Simulation summary

We ran r²SCAN on La3O4Cl (No. 123) and found that its ΔHf is -3.56 eV/atom.
We ran r²SCAN+D4 on Ga4P3SCl (No. 29) and found that its ΔHf is -0.70 eV/atom.